First-principles data

At the r2SCAN level, the (001) surface of Au4Cu4Ge (space group I4/mmm) (5.7 Å film) shows a surface energy γ of 1.08 J/m².
According to HSE06, the AuAg₂SiSe₄(100) surface (space group I4̄2m) (t_film = 14.4 Å) has an electronic density of states near the Fermi level (within about 0.2 eV) of 0.282 states/eV per atom.
At the HSE06 level, a neutral Mg vacancy (next to 6 Mg, 4 Sc and 2 Zr) in Mg3ScZr2 (space group C2/m) (36-atom cell) shows an electronic density of states near the Fermi level (within about 0.4 eV) of 0.762 states/eV per atom.
At the PET-OMat-S (machine-learned potential) level, the Zr_Ti defect in ordered Hf₀.₇₅Ti₀.₂₅As (space group P3m1) (sublattice concentration 1/4) shows a substitution energy of -0.38 eV.
According to r2SCAN+D3(BJ), Ti₂NbMoSe₈ (titanium niobium molybdenum selenide) (space group P1) has an electronic density of states near the Fermi level (within about 0.4 eV) of 0.454 states/eV per atom.
At the PET-OMat-S (machine-learned potential) level, intermetallic LiInMn₄Rh₆ (space group I4/mmm) shows a cell volume per atom of 14.3 Å3/atom.
At the HISS level, the (010) surface of CuZnGaSe3 (space group Cm) (4.0 Å film) shows a theoretical E_g (direct) of 3.078 eV.
According to DD-RSH-CAM, the V_Ca (q = 0) defect in Ca₄Sb₂S (space group I4̄2d) (28-atom supercell) (remark: doubtful) has a total magnetic moment per cell of 0.000 Bohr magnetons.
At the r2SCAN level, Ca₂MnN₃ (calcium manganese nitride) (space group P1̄) (remark: doubtful) shows a bulk modulus B of 110 GPa.
At the HSE06 level, a neutral Ba vacancy (11-fold site) in Ba2Ag (space group P31m) (27-atom cell) shows an electronic density of states near the Fermi level (within about 0.4 eV) of 0.889 states/eV per atom.
At the r2SCAN level, F substituting for O in La2BiO2 (space group I4/mmm) (1 in 10) shows an a-axis lattice constant of 4.091 angstrom, a length of lattice vector c of 13.99 angstrom, an avg. dopant–NN distance (4 neighbors) of 2.502 angstrom and a change in average atomic volume of -1.047 %.
At the TASK level, the wolframite-type FeVO₄(001) surface (space group P2/c) (t_film = 7.1 Å) (remark: not the ground state) shows a highest spin magnetic moment among all atomic sites of 4.173 Bohr magnetons.